formula, system, functional, remark, result
"amorphous Fe-B-Ni (20 at.% B and 7 at.% Ni, balance Fe)", -, r²SCAN, a learned potential made the glass, "vibrational specific heat (harmonic, T = 100 K) 0.230 J/(g K); vibrational specific heat (harmonic, T = 150 K) 0.331 J/(g K); vibrational specific heat (harmonic, T = 200 K) 0.393 J/(g K); vibrational specific heat (harmonic, T = 250 K) 0.431 J/(g K); vibrational specific heat (harmonic, T = 300 K) 0.456 J/(g K); vibrational specific heat (harmonic, T = 400 K) 0.485 J/(g K)"
amorphous aluminum scandium zirconium oxide (Al0.85Sc0.09Zr0.06O1.53), -, r²SCAN, a learned potential made the glass, static dielectric constant 9.925
"amorphous SiTaON (22 at.% Si, 11.9 at.% Ta, 50.9 at.% O and 15.2 at.% N)", -, HSE, a learned potential made the glass, calculated gap with tail states 3.521 eV
"amorphous tin gallium germanium oxide (Ga/(Sn+Ga+Ge) = 0.25, Ge/(Sn+Ga+Ge) = 0.05)", -, r²SCAN, a learned potential made the glass, static dielectric constant 13.228
"amorphous Te-Ge-Sb-As (14 at.% Ge, 14 at.% Sb and 8 at.% As, balance Te)", -, r²SCAN+rVV10, a learned potential made the glass; this method failed its lab check; its conductivities tend to be low, k_AF (T = 100 K) 0.137 W/mK; k_AF (T = 150 K) 0.142 W/mK; k_AF (T = 200 K) 0.144 W/mK; k_AF (T = 250 K) 0.145 W/mK; k_AF (T = 400 K) 0.146 W/mK; k_AF (T = 500 K) 0.146 W/mK
"amorphous silicon yttrium aluminum oxide (Y/(Si+Y+Al) = 0.3, Al/(Si+Y+Al) = 0.17)", -, r²SCAN+rVV10, a learned potential made the glass; this method failed its lab check; its conductivities tend to be low, k_AF (T = 100 K) 0.409 W/mK; k_AF (T = 150 K) 0.560 W/mK; k_AF (T = 200 K) 0.664 W/mK; k_AF (T = 250 K) 0.738 W/mK; k_AF (T = 400 K) 0.866 W/mK; k_AF (T = 500 K) 0.912 W/mK
amorphous AlNO (atomic ratio Al:N:O = 42.9:14.3:42.9), "C_N center, arithmetic mean over sites", HSE, this method missed its lab check in oxides; a learned potential made the glass; only 1 of 6 sites gave a value, "vertical charge transition level above the VBM, charge +1 to 0 5.11 eV; vertical transition level (+1 → 0), depth below the conduction band minimum -0.44 eV"
amorphous Hf44Ta29Al22Sc5 oxide, -, r²SCAN+rVV10, a learned potential made the glass, mass density ρ_m 7.76 g/cm^3